Simulation summary

Crystal & Space group & Case & Theory & Calculated bandgap energy [eV] & lab value \\
\hline
AgZnPO4 (silver zinc phosphate) & I-4 & - & revM06 & 5.80 & - \\
intermetallic V4Al3 & I4/mmm & - & HSE12s & 0.00 & - \\
intermetallic Sc3Zn & I4/mmm & - & LDA & 0.00 & - \\
AlB2-type tantalum diboride & P6/mmm & - & HSE12s & 0.00 & band gap 0 eV (metallic, no gap) \\
InSbNAs & R3m & on the lattice of InGaNAs & TASK & 0.00 & - \\
titanium hafnium molybdenum carbide TiHf3Mo2C3 & P3m1 & - & HSE06 & 0.00 & - \\
FeB2 (iron diboride) & Pnma & at 15 GPa & PBE0 & 1.85 & - \\
lead gallium aluminum selenide PbGaAlSe4 & P4/nbm & on the lattice of PbGaAlS4 & HSE06 & 1.74 & - \\
indium gallium aluminum nitride InGaAl2N4 & Amm2 & -1.5% biaxial strain in the (001) plane & r2SCANh & 2.85 & - \\
strontium cadmium oxide Sr2CdO3 & Immm & - & PBEsol & 1.89 & - \\
ScGaN2 & P-3m1 & - & GW (G0W0@HSE06) & 1.71 & - \\
Ca2PdO4 & Cmmm & - & M06-SX & 3.43 & - \\
CaInSn4 & C2/m & - & PBEsol & 0.00 & - \\
chalcopyrite-type zinc tin phosphide & - & +2.4% biaxial strain in the (100) plane & SCAN+rVV10 & 0.80 & unstrained ZnSnP2 (chalcopyrite, I-42d): band gap 1.66 eV (at Γ) \\
Bi2STeF2 & P3m1 & - & HSE06+D3 & 1.81 & - \\
zirconium niobium titanium silicide ZrNbTi2Si4 & Pm & - & HSE06 & 0.00 & - \\
intermetallic Mg2ScCu & F-43m & - & PBEsol & 0.00 & - \\
rubidium potassium iodide Rb3KI4 & Cmmm & -3% biaxial strain in the (001) plane, other dimensions held & HSE06 & 4.95 & - \\
Ca3P2 (calcium phosphide) & P-3m1 & - & r2SCAN & 1.69 & - \\
Po3Se2S4 & P1 & - & HSE06+D3(BJ) & 1.32 & - \\
H3OI & R3m & on the lattice of H3OBr & DD-RSH-CAM & 6.62 & - \\
Ti3N4 (titanium(IV) nitride) & R-3m & on the lattice of Zr3N4 & r2SCAN & 0.00 & unstrained Ti3N4 (phase not stated): optical gap 0.93 eV \\
SrCaAgP & F-43m & - & mTASK & 0.75 & - \\
CaCl2 & R-3m & - & DD-RSH-CAM & 9.04 & CaCl2 (Pnnm): band gap 10.5 eV (single crystal, XPS and quantum yield) \\
Au2Sc2SeS3 & Cm & - & DD-PBE0 & 2.39 & - \\
rubidium indium sulfide RbInS2 & R-3m & - & LAK & 2.60 & - \\
magnesium mercury telluride MgHgTe2 & P-4m2 & - & HSE06 & 1.39 & - \\
rubidium lithium palladium fluoride RbLiPdF6 & P312 & - & HSE06 & 4.57 & - \\
Hf3S3SeTe2 & P31m & +3.38% shear strain between [11-20] and [0001] & rVV10 & 0.15 & - \\
mercury zinc telluride Hg2ZnTe3 & Imm2 & - & mBEEF & 0.00 & - \\
intermetallic V7Cr & I4/mmm & +1.5% biaxial strain in the (001) plane & PBEsol & 0.00 & - \\
intermetallic Hf2Nb3Pt & R-3m & - & HSE06 & 0.00 & - \\